First-principles data

1. Li3PoO3(OH) [P21/m, no. 11]: r2SCAN+rVV10 shifted to the HSE06 gap refractive index at 589 nm approximately along c* 1.87, index of refraction for b-polarized light (589 nm) 1.93, 589 nm refractive index along an indicatrix axis inclined at 5° to a 1.94
2. ZnF3 (zinc fluoride) [R-3c, no. 167]: r²SCAN (remark: metallic, and in good metals electrons carry most of the heat) Pugh's ratio B/G 1.27, speed of longitudinal sound waves 3.97 km/s, shear wave velocity 2.46 km/s, vm 2.71 km/s, Debye characteristic temperature 354 K, minimum phonon thermal conductivity 0.95 W m⁻¹ K⁻¹
3. Ba4LuMn3O12 (barium lutetium manganese oxide) [R-3m, no. 166]: r2SCAN+U atomic volume 13.7 Å3/atom
4. Tl2Hg2RhO6 (thallium mercury rhodium oxide) [C2/m, no. 12]: r²SCAN ΔHf -0.64 eV atom⁻¹
5. intermetallic MgPtAl2 [Cmcm, no. 63]: r²SCAN magnitude of CQ(Al) 5.50 MHz, highest Al NQR frequency 1.64 MHz
6. BaMn2PN [Cmcm, no. 63]: r2SCAN shifted to the HSE06 gap refractive index at 589 nm for light polarized along a 3.85, index of refraction for b-polarized light (589 nm) 3.35, real part of the refractive index for E ∥ c at 589 nm 3.61
7. Chevrel-phase YMo6Se8: r²SCAN K0 80 GPa
8. FeSbTe [P21/c, no. 14], Mössbauer hyperfine parameters of 121Sb: r²SCAN Sb Mössbauer isomer shift with respect to InSb -0.62 mm/s, antimony nuclear quadrupole coupling e²Qq -12.61 mm/s, electric field gradient Vzz at Sb 28.8 ×10²¹ V/m², EFG asymmetry (Sb) 0.59